formula & symmetry & case & theory & remark & result \\
\hline
rhombohedral InAl$_6$P$_4$As$_3$ & R3m & point defect S$_\text{P}$ (site 3 of 4), 1 of 12 replaced & PBEsol & doubtful: it relaxed to a cell whose proportions differ from the given one's by over 8% & calculated largest spacing between adjacent energy levels near the Fermi level 1.047 eV; calculated HOMO-LUMO gap 0.000 eV \\
Be$_3$N$_2$ & - & thin (10$\bar{1}$0)-oriented layer, approx. thickness 7 Å, Mg instead of the outermost Be & HISS & - & calculated bandgap energy 2.1 eV \\
Ga2AlN2P & P63mc & - & HSE06 & - & mean density of states in a window of roughly ±0.4 eV centred on E$_F$ 0.028 states/eV per atom \\
monoclinic ordered PtS$_{0.75}$Se$_{1.25}$ & Pm & - & HSE12s & - & calculated direct band gap 0.964 eV \\
WNiSi & - & (001) film, about 10 Å thick (on the ordered crystal's own axes), with Ti for the outermost W & LDA & - & mean density of states in a window of roughly ±0.2 eV centred on E$_F$ 0.768 states/eV per atom \\
tetragonal Ti$_2$CuSn & P4/mmm & point defect Au$_\text{Cu}$, 1 of 8 replaced & r²SCAN+SOC & doubtful: it includes the strain energy of another functional's geometry & ΔE$_{sub}$ -0.6 eV \\
tetragonal CrAu$_6$In & P4/mmm & - & r2SCAN & not the ground state & lattice parameter a 4.170 angstrom; lattice parameter c 8.170 angstrom \\
tetragonal HfO$_2$ & P4$_2$/nmc & (100) surface plane, film thickness 7.1 Å & WC & doubtful: it includes the strain energy of another functional's geometry & surface energy γ 1.2 J/m2 \\
La3NiSi3 & Imm2 & (010) surface, 6.5 Å film & PBEsol & - & surface energy γ 1.4 J/m2 \\
LiNbO3-type ZnGeO$_3$ & R3c & point defect Co$_\text{Zn}$, 1 of 8 replaced & r2SCAN & - & lattice parameter a 5.018 angstrom; lattice parameter c 13.05 angstrom; average of the 3 shortest interatomic distances from the doping site 2.003 angstrom; per-atom volume change ΔV/V$_0$ 0.080 % \\
Ti2IrSi2 & C2/m & (010) surface, 7.7 Å film & MGGAC & - & mean density of states in a window of roughly ±0.2 eV centred on E$_F$ 0.733 states/eV per atom \\
cubic IrPtSi & F$\bar{4}$3m & point defect As$_\text{Si}$, 1 of 8 replaced & PBEsol & - & ΔE$_{sub}$ 1.7 eV \\
monoclinic Nb$_3$Mo$_2$CrC$_2$N$_4$ & Cm & - & PBEsol & - & mean interatomic distance between nitrogen and its 6 nearest neighbouring atoms 2.178 angstrom; mean interatomic distance between carbon and its 6 nearest neighbouring atoms 2.183 angstrom \\
triclinic Zr$_3$Ta$_4$C$_7$ & P1 & neutral point defect V$_\text{C}$ (site 3 of 7), cell size N$_{atoms}$ = 42 & PBEsol & - & mean density of states in a window of roughly ±0.4 eV centred on E$_F$ 0.257 states/eV per atom \\
trigonal Mo$_2$PtC & P$\bar{3}$m1 & - & PET-OMAD-S (machine-learned potential) & - & cell volume per atom 13 A^3/atom \\
trigonal NiSnSb$_2$ & P3m1 & (11$\bar{2}$0) surface plane, film thickness 6.1 Å & BLYP & - & mean density of states in a window of roughly ±0.2 eV centred on E$_F$ 0.921 states/eV per atom \\